Simulation summary

## γ′-Cu3Al, (100) surface plane, film thickness 4.2 Å
DFT (PBEsol) results
E_vac − E_F: 4.71 eV